We ran PBE on tetragonal Hf4CN (I-4m2) and found that its density of states within about 0.4 eV of the Fermi level is 0.440 states/eV per atom.

When hexagonal BaAs2 (P6/mmm) is calculated with LDA, the density of states within about 0.4 eV of the Fermi level is 0.468 states/eV per atom.

We ran r2SCAN on orthorhombic WVO4 (Pnc2) and found that its density of states within about 0.4 eV of the Fermi level is 0.366 states/eV per atom, its spin polarisation near the Fermi level is 74.82 % and its largest spin moment on one atom is 2.088 μB.

When cubic NiNbMo2 (Fm-3m) is calculated with RPBE, the density of states within about 0.4 eV of the Fermi level is 1.404 states/eV per atom.

When trigonal ordered Ti2Al0.5In0.5N (P-3m1) (SL with (m, n) = (2, 2)) is calculated with PBEsol, the density of states within about 0.4 eV of the Fermi level is 0.472 states/eV per atom.

When hexagonal Zr2CN (P-6m2) (SL with (m, n) = (4, 4)) is calculated with PBEsol, the density of states within about 0.4 eV of the Fermi level is 0.255 states/eV per atom.

We ran PBE on hexagonal tricobalt nitride (Co3N) (P6_322) and found that its density of states within about 0.4 eV of the Fermi level is 1.197 states/eV per atom, its spin polarisation near the Fermi level is -47.90 % and its largest spin moment on one atom is 0.912 μB.

When trigonal TiSeS (P-3m1) (SL with (m, n) = (4, 4)) is calculated with PBE+D3(BJ) (remark: doubtful), the density of states within about 0.4 eV of the Fermi level is 0.285 states/eV per atom.

When orthorhombic TaTiRu2Rh2Co2 (Pmmm) (SL with (m, n) = (1, 1)) is calculated with LDA, the density of states within about 0.4 eV of the Fermi level is 1.051 states/eV per atom.

We ran PBEsol on monoclinic MnCrNi2As2 (Pm) (SL with (m, n) = (2, 2)) and found that its density of states within about 0.4 eV of the Fermi level is 0.753 states/eV per atom, its spin polarisation near the Fermi level is -12.24 % and its largest spin moment on one atom is 2.986 μB.

When triclinic Pd2SnPtTe4 (P-1) (SL with (m, n) = (2, 2)) is calculated with PBEsol, the density of states within about 0.4 eV of the Fermi level is 0.479 states/eV per atom.

When orthorhombic FeNiB2 (Pmn2_1) is calculated with PBE, the density of states within about 0.4 eV of the Fermi level is 0.488 states/eV per atom.

When rhombohedral CoPt2Ni2 (R3m) is calculated with PBEsol, the density of states within about 0.4 eV of the Fermi level is 1.296 states/eV per atom, the spin polarisation near the Fermi level is -56.48 % and the largest spin moment on one atom is 1.831 μB.

When monoclinic Ga4PAsBiSb (Cm) (SL with (m, n) = (2, 2)) is calculated with LDA (remark: doubtful: the k-mesh, or the interpolation on it, may be too coarse), the density of states within about 0.4 eV of the Fermi level is 0.088 states/eV per atom.

We ran PW91 on hexagonal In2MnAlO6 (P-6m2) (SL with (m, n) = (1, 1)) and found that its density of states within about 0.4 eV of the Fermi level is 0.085 states/eV per atom, its spin polarisation near the Fermi level is 18.16 % and its largest spin moment on one atom is 3.704 μB.

When rhombohedral TiCrCoNiSb2 (R3m) (SL with (m, n) = (1, 1)) is calculated with LDA, the density of states within about 0.4 eV of the Fermi level is 0.557 states/eV per atom, the spin polarisation near the Fermi level is 80.62 % and the largest spin moment on one atom is 2.639 μB.

We ran PBEsol on trigonal InAlNSb (P3m1) and found that its density of states within about 0.4 eV of the Fermi level is 0.236 states/eV per atom.

We ran r2SCAN+rVV10 on BaAl4 (I4/mmm) and found that its density of states within about 0.4 eV of the Fermi level is 0.251 states/eV per atom.

When tetragonal KLaTiRuO6 (P4mm) (SL with (m, n) = (1, 1)) is calculated with PW91, the density of states within about 0.4 eV of the Fermi level is 0.341 states/eV per atom.

We ran PW91 on trigonal Ga2Al2SiCO2 (P3m1) (SL with (m, n) = (1, 1)) and found that its density of states within about 0.4 eV of the Fermi level is 0.257 states/eV per atom.

We ran r2SCAN+rVV10 on hexagonal MoTaSe4 (P-6m2) and found that its density of states within about 0.4 eV of the Fermi level is 0.341 states/eV per atom.

We ran PBEsol on rhombohedral AgSn (R-3m) and found that its density of states within about 0.4 eV of the Fermi level is 0.324 states/eV per atom.

We ran PBEsol on La4BiSbO4 (P4/mmm) (1 + 1 superlattice) (remark: doubtful) and found that its density of states within about 0.4 eV of the Fermi level is 0.176 states/eV per atom.

We ran r2SCAN on Ge3Sn (P3m1) and found that its density of states within about 0.4 eV of the Fermi level is 0.077 states/eV per atom.